Simulation summary

rev-vdW-DF2 run on Ti(N(CH3)2)2Cl adsorbed on Al-terminated Al3Ti(110) precovered with 8.6 C per nm², supercell area of 1.4 nm² (remark: the surface itself rearranges; the layer rearranges into a higher form than its reference, and a lower one may exist; an adsorbed state may be short-lived; the layer has a lower arrangement that the search missed; may include a further rebuilding of the surface) finished: intra-adsorbate Ti–Cl bond length = 2.56 angstrom